Q: What does r2SCAN + T-matrix and Boltzmann transport give for C on O's site in monoclinic ZrO2 (P21/c) (threefold O site, charge -2, no free-carrier scattering, 1e20 defects/cm³) (remark: this method missed its lab check on dopants that give free carriers; the defect's scattering is probably a little low; the host's anharmonic force constants fit less well than usual)?
A: The mean defect-induced phonon scattering rate at 1.5 THz is 2.4 ns⁻¹, the mean defect-induced phonon scattering rate at 2 THz is 8.6 ns⁻¹, the mean defect-induced phonon scattering rate at 3 THz is 73 ns⁻¹, the mean defect-induced phonon scattering rate at 4 THz is 81 ns⁻¹, the mean defect-induced phonon scattering rate at 6 THz is 59 ns⁻¹ and the mean defect-induced phonon scattering rate at 8 THz is 79 ns⁻¹.

Task: estimate the r2SCAN result for tetragonal (P42/nmc) Hf0.5Zr0.5O2 with Ta on 12.5% of the cation sites and N on 6.25% of the anion sites (stress-free, one quasi-random Hf14Zr14Ta4O60N4 cell) (remark: not checked against measurements; the tetragonal cell is distorted, and is tetragonal only on average).
Answer: shortest cell edge in the pseudocubic setting 5.073 Å, intermediate pseudo-cubic cell parameter 5.077 Å and longest edge of the pseudocubic cell 5.238 Å

Q: What does one-shot HSE06 on r2SCAN+rVV10 orbitals and geometries give for an isolated slab with 6 metal-atom layers built from bulk antipolar Pbca ZrO2 in the (001) orientation (Miller indices based on a 10.1 × 5.3 × 5.1 Å unit cell, unpassivated, 2 Al_Zr + 1 V_O per 53 Å² cell, Al in the first subsurface cation layer) (remark: not checked against measurements; includes a lasting rearrangement of the host; the k-mesh can miss a band edge)?
A: The ionization energy of the surface near the dopants is 8.79 eV, the VBM depth below the far-side vacuum level is 7.70 eV, the surface electron affinity on the side of the slab closer to the dopants is 3.75 eV, the depth of the conduction band minimum below the vacuum level of the far face is 2.66 eV and the calculated E_gap (counting any surface states) is 5.04 eV.

Task: estimate the HSE06 result for wurtzite Zn0.67Mg0.33O with Sc on 12.5% of the cation sites and compensating vacancies on 6.25% of the cation sites (stress-free, one quasi-random Zn23Mg16Sc6O48 cell, single domain) (remark: the same calculation in r2SCAN+rVV10 missed its lab check; uncertain, as one strain is very soft).
Answer: piezoelectric charge constant d31 -14.4 pm/V and piezoelectric charge constant d15 -6.1 pm/V

Q: What does HSE06 on r2SCAN+rVV10 geometries give for polar orthorhombic (Pca21) Hf0.5Zr0.5O2 with Ga on 12.5% of the cation sites and compensating vacancies on 3.12% of the O sites ((111) film at +2% biaxial strain, one quasi-random Hf14Zr14Ga4O62 cell, uniform polarization reversal with oxygen crossing the cation planes, through Pbcm) (remark: the polar phase is strongly distorted; includes an atom's hop to another site)?
A: The calculated E_gap (at the transition state) is 5.14 eV.

Q: What does PBEsol ΔSCF on r2SCAN+rVV10 geometries give for a Ti atom (in C6H18N3Ti; bonded to 3 N, and to 2 N of the surface) of the adsorbed product of the step Ti(NMe2)4 → Ti(NMe2)3* + NMe2* on bare AlN(10-10) (coverage 1.08 per nm²) (remark: its lab check passed, but had no case like this; its calibration, in a metal, may not carry over; the product may have lower forms; less sure, as electrons probably drifted into a level that the hole pulls down; less sure for a transition metal in a compound)?
A: The BE(Ti 2p3/2) relative to E_vac of the surface prior to adsorption (single-line experimental calibration) is 461.10 eV.

Task: estimate the r2SCAN result for an O atom (bonded to 2 In and 2 Zn; 3.17 Å from the defect) at an O vacancy with one H 3.5 Å away (charge -1; as H on metal; the missing O was bonded to 1 In and 3 Zn; the metals nearest to the vacant site are Zn at 1.5 Å, Zn at 2.0 Å, Zn at 2.1 Å, In at 2.1 Å and In at 3.5 Å) in amorphous InZnO_x (In/Zn = 1/3) (remark: such values missed their lab check; a learned potential made the glass; it may ionize in a larger cell; metals trap two of the electrons, and in HSE06 such forms are almost never as stable as charge +1; the sign means little, as η is near 1).
Answer: ¹⁷O quadrupolar coupling constant C_Q 2.27 MHz and electric-field-gradient (EFG) asymmetry η 0.95

Task: estimate the r2SCAN+rVV10 result for Ta_5 on single-layer MoTe2 (most stable configuration found, no reaction with the surface) (remark: this method missed its lab check).
Answer: energy per atom relative to the bulk metal 3.07 eV and E_bind per atom, free-atom reference (positive = stable) 5.24 eV

Q: What does r2SCAN+rVV10 give for the band of the symmetric Si-H stretch of SiH3 bonded to Si (one mode per cell) at the reacting site after the step Si2H6(g) → Si2H5* + H* (at an adatom and the nearest rest atom (bare Si and bare Si)) on clean, adatom-reconstructed silicon(111)-2×2 surface (1.5 nm² surface cell) (remark: not checked against measurements; the product may have lower forms)?
A: The infrared intensity per cell for polarization perpendicular to the surface is 0.0 km/mol.

Q: What does a mean-field microkinetic model on rev-vdW-DF2 (worse than guessing on published processes) give for thermal TiSi2 ALD (first pulse: TiCl4, second pulse: SiH3N(CH3)2, substrate: Si-terminated TiSi2(111), Strukturbericht C54) (doses: 10 Pa for 2 s then 100 Pa for 10 s, with 5 s purges) (remark: this model missed its lab check; some by-products' volatility is assumed; saturation is unsure, as dense layers rebuild the surface; no growth of TiSi2, with solid C favoured; that may be false, as this functional puts deposition too far uphill)?
A: The net growth per cycle (GPC) of Si at 200 °C is 0.00 atoms/nm², the net growth per cycle (GPC) of Ti at 200 °C is 0.00 atoms/nm², the net growth per cycle (GPC) of Si at 300 °C is 0.00 atoms/nm² and the net growth per cycle (GPC) of Ti at 300 °C is 0.00 atoms/nm².

Task: estimate the HSE06 result for Tc on Mg's site in MgO (Fm-3m) (charge 0, spin 1/2, about D4h symmetry, nucleus: Mg with 6 O at 2.09 to 2.12 Å, 2.99 Å from the atom with the most spin, mean of 4 alike) (remark: the isotropic part lacks core polarization).
Answer: isotropic hyperfine constant a(²⁵Mg) -0.20 MHz and ²⁵Mg axial hyperfine parameter b (A∥ = a + 2b) -0.15 MHz

Q: What does r2SCAN + transition-state theory with a kT/h prefactor give for a Ge dangling bond (backed by three Ge) near the interface of GeO2 on Ge(001) (0.9 Å into the Ge from interface 1, total charge 0, reaction: Ge-Cl + H2O → Ge-OH + HCl) (remark: one path at one site in one model; the products have a lower arrangement; not checked against measurements)?
A: The log10 of the backward rate constant in s⁻¹, including ZPE correction, at 125 °C is 10.6 and the log10 of the backward rate constant in s⁻¹, including ZPE correction, at 400 °C is 11.8.